Pb3O4 (P42/mbc) (-2.4% uniaxial strain along [110]) was studied in r2SCAN, where its average lateral strain equals 0.512 %.
Within r2SCAN, Ti4GeC2P (P-6m2) (-0.5% uniaxial strain along [11-20]) is found to have an average lateral strain of 0.110 %.
Within HSE06, ilmenite-type magnesium metagermanate (R-3, #148) (ε_[0001] = +0.5%, uniaxial) is found to have an average lateral strain of -0.078 %.
PbMn2Cl6 (P-31m) (-2% uniaxial strain along [0001]) was studied in PBEsol, where its average lateral strain equals 0.629 %.
Within r2SCAN, hexagonal tungsten carbide (P-6m2, #187) (ε_[1-100] = -1.2%, uniaxial) is found to have an average lateral strain of 0.271 %.
Within HSE06, GaInS3 (P6_1, #169) (ε_[0001] = -3%, uniaxial) is found to have an average lateral strain of 0.907 %.
Zr3GeO8 (I-42m, #121) (ε_[001] = -0.8%, uniaxial) was studied in HSE06, where its average lateral strain equals 0.160 %.
Within HSE06, 36H-silicon carbide (ε_[0001] = +4.5%, uniaxial) is found to have an average lateral strain of -0.321 %.